According to ωB97M-V/C-PCM//B3LYP-D4, the Ti–O cleavage reaction Ti(OH)3–OSi(OH)3 + HF + H3O⁺ in water (titanium silicate cluster model) (with 3 extra waters treated explicitly, 1 mol L⁻¹ preassembled etchant, metal first coordinates the incoming group) (remark: this method missed its lab check; the change with temperature is unreliable; the metal has fewer neighbors than in many solids, so may react far more easily than its film; the metal may hold too few waters; ωB97M-V's barriers on metals are below measured ones; forms with a further bridge, which can be much lower, were left out) has a log10 of the Eyring rate per bond in s⁻¹ (80 °C, 1 mol/L of preassociated etchant) of 5.7.
According to LC-ωPBE-D3(BJ)/SMD//B3LYP-D4, the reaction in which OH⁻, accompanied by N(CH3)4⁺, splits the Si–N bond of the silicon nitride model fragment Si(NH2)2(OH)-NH2 in an aqueous medium (associative route in 1 M pre-associated etchant with 3 extra explicit solvent waters) (remark: this method missed its lab check; the change with temperature is unreliable; ωB97M-V's Si-N barriers are far below those from measured etch rates) has a log10 of the Eyring rate per bond in s⁻¹ (80 °C, 1 mol/L of preassociated etchant) of 1.0.
At the DLPNO-CCSD(T)/CBS//B3LYP-D4 plus ωB97M-V/SMD solvation level, Ge–O bond cleavage in Ge(OH)3-OSiH3 (a cluster model of SiGe oxide) by aqueous OH⁻ (no further explicit waters, etchant at 1 mol/L, associative path) (remark: this method missed its lab check; the change with temperature is unreliable; with so few waters the barrier may be far off) shows a log10 of the Eyring rate per bond in s⁻¹ (80 °C, 1 mol/L of etchant) of 5.3.
At the ωB97M-V/C-PCM//B3LYP-D4 level, Ge–Si bond cleavage in GeH2(OH)-SiH3 (a cluster model of SiGe) by aqueous F⁻ in the presence of NH4⁺ (associative route in 1 M pre-associated etchant with 3 extra explicit solvent waters) (remark: this method missed its lab check; the change with temperature is unreliable; ωB97M-V's barriers for Ge and SiGe are far above those from measured etch rates) shows a log10 of the Eyring rate per bond in s⁻¹ (80 °C, 1 mol/L of preassociated etchant) of -8.8.
According to LC-ωPBE-D3(BJ)/SMD//B3LYP-D4, the aqueous cleavage of the Si-O bond of Si(OSiH3)F2-OSiH3 (a cluster model of SiO2) by H3PO4 (6 further explicit waters, etchant at 1 mol/L, associative path) (remark: this method missed its lab check; the change with temperature is unreliable) has a log10 of the Eyring rate per bond in s⁻¹ (80 °C, 1 mol/L of etchant) of 1.0 and a log10 of the Eyring rate per bond in s⁻¹ (160 °C, 1 mol/L of etchant) of 1.0.
According to PBE0-D3(BJ)/SMD//B3LYP-D4, the water-phase oxidation of Si-H in the SiGe model cluster SiH(GeH3)2-H by H2O2 with HF (stepwise oxidation mechanism, with 3 additional explicit waters, etchant as a preformed complex at 1 M) (remark: this method missed its lab check; the change with temperature is unreliable) has a log10 of the Eyring rate per bond in s⁻¹ (80 °C, 1 mol/L of preassociated etchant) of -8.4.
At the r²SCAN-D4/SMD//B3LYP-D4 level, the wet-etch step in which HF in water breaks the W-O bond of the WO3 cluster model WO2(OH)-OWO2OH (no additional explicit waters, 1 M etchant, path with the incoming group binding the metal first) (remark: this method missed its lab check; the change with temperature is unreliable; the metal has fewer neighbors than in many solids, so may react far more easily than its film; the metal may hold too few waters; ωB97M-V's barriers on metals are below measured ones; forms with a further bridge, which can be much lower, were left out) shows a log10 of the Eyring rate per bond in s⁻¹ (80 °C, 1 mol/L of etchant) of 6.3.
At the ωB97M-V/C-PCM//B3LYP-D4 level, the aqueous cleavage of the Si-O bond of Si(OSiH3)3-OH (a cluster model of SiO2) by water (helped by acetic acid) (3 further explicit waters, etchant at 1 mol/L, associative path) (remark: this method missed its lab check; the change with temperature is unreliable) shows a log10 of the Eyring rate per bond in s⁻¹ (80 °C, 1 mol/L of etchant) of 0.2.